Calculated properties

Crystal  Case  Method  Result
transition state of the gas-phase ligand exchange MoH2Cp2 + AlCl3 → MoH2CpCl + AlCpCl2  singlet path, step 1 of 2  ωB97X-D3(BJ)  Al-C distance (bond that the reaction forms) 2.00 Å; Al-C Mayer bond order (bond that the reaction forms) 0.79
first-order saddle point on the gas-phase protolysis pathway from Al(CH₃)₃ + HCOOH to Al(HCOO)(CH₃)₂ + CH₄  singlet path  ωB97X-D3(BJ)  Al-C distance (breaking bond) 2.10 Å; Al-C Mayer bond order (breaking bond) 0.69; H-O distance (breaking bond) 1.16 Å; H-O Mayer bond order (breaking bond) 0.55; Al-O distance (forming bond) 1.91 Å; Al-O Mayer bond order (forming bond) 0.58
exchange reaction Al(CH₃)₂Cl(g) + Al(C₂H₅)₃(g) → Al(C₂H₅)(CH₃)Cl(g) + Al(C₂H₅)₂(CH₃)(g)  -  ωB97X-D3(BJ)  Al-C distance (new bond in the first product) 1.94 Å; Al-C Mayer bond order (new bond in the first product) 1.05; Hirshfeld charge on the Al in the first product 0.57 e; Al-C distance (new bond in the second product) 1.96 Å; Al-C Mayer bond order (new bond in the second product) 1.08; Hirshfeld charge on the Al in the second product 0.58 e
product complex of the gas-phase ligand exchange Sc(MeCp)3 + AlH3 → ScH(MeCp)2 + AlH2(MeCp)  singlet  ωB97X-D3(BJ)  Al-C distance (bond that the reaction forms) 2.06 Å; Al-C Mayer bond order (bond that the reaction forms) 1.45
gaseous AlCpCl⁺  singlet, cation of: chloro(cyclopentadienyl)aluminium  ωB97X-D3(BJ)  Al-C distance (center to ligand) 2.106 Å; Al-Cl distance 2.023 Å; Cl-Al-Cp angle 180 degrees
gas-phase proton-transfer reaction Al(C₂H₅)₃ + HCl → Al(C₂H₅)₂Cl + C₂H₆  -  ωB97X-D3(BJ)  Al-C distance (reacting bond in the first reactant) 1.96 Å; Al-C Mayer bond order (reacting bond in the first reactant) 1.03; Hirshfeld charge on the Al in the first reactant 0.57 e; H-Cl distance (reacting bond in the second reactant) 1.28 Å; H-Cl Mayer bond order (reacting bond in the second reactant) 0.99
gaseous AlMe(NEtMe)  name: (ethylmethylamido)(methyl)aluminium  ωB97X-D3(BJ)  Al-C distance (center to ligand) 1.972 Å; Al-N distance 1.789 Å; C-Al-N angle 117 degrees
reactant complex of the gas-phase ligand exchange MoCp(CO)2(NO) + AlH3 → MoH(CO)2(NO) + AlH2Cp  singlet  ωB97X-D3(BJ)  Al-C distance (bond that the reaction forms) 3.99 Å; Al-C Mayer bond order (bond that the reaction forms) 0.00